NH₃* dissociation to NH₂* + H* on PF₃/Ir(111) with 2.9 PF₃ species/nm², periodic surface cell of 1.03 square nanometres; rev-vdW-DF2; length of the breaking N-H bond in the transition state: 1.68 angstrom; abs(ν_imag) at the TS, rigid slab: 791 cm^-1; transition-state net Bader charge of the adsorbate: -0.08 e; ZPE correction to the forward barrier: -0.24 eV
surface reaction CH₂CNH_ads → CH₂CN_ads + H_ads on NiSi(010) terminated by both Ni and Si atoms (axis convention b < a < c); rev-vdW-DF2; length of the breaking N-H bond in the transition state: 1.50 angstrom; abs(ν_imag) at the TS, rigid slab: 1053 cm^-1; transition-state net Bader charge of the adsorbate: -1.78 e; ZPE correction to the forward barrier: -0.20 eV
Hf(NH₃)I₃(a) → Hf(NH₂)I₃(a) + H(a) on HfN(100)-Hf/N; rev-vdW-DF2 (remark: the barrier may be too low, as DFT didn't follow the whole path); length of the breaking N-H bond in the transition state: 1.30 angstrom; abs(ν_imag) at the TS, rigid slab: 1209 cm^-1; transition-state net Bader charge of the adsorbate: -0.72 e; ZPE correction to the forward barrier: -0.18 eV
NH₃* dissociation into NH₂* + H* on the Mo(321) surface at an acac coverage of 1.8 nm⁻², 1.67 nm² cell, acac: acetylacetonate; rev-vdW-DF2 (remark: the layer has a lower arrangement that the search missed); length of the breaking N-H bond in the transition state: 1.35 angstrom; abs(ν_imag) at the TS, rigid slab: 1233 cm^-1; transition-state net Bader charge of the adsorbate: -0.30 e; ZPE correction to the forward barrier: -0.16 eV